Simulation summary

formula & symmetry & theory & mixing energy relative to SiO$_{2}$ and GeO$_{2}$ in the C2/c structure [meV/atom] \\
\hline
monoclinic ordered Si$_{0.25}$Ge$_{0.75}$O$_{2}$ & Cc & DFT (r2SCAN) & 7.568 \\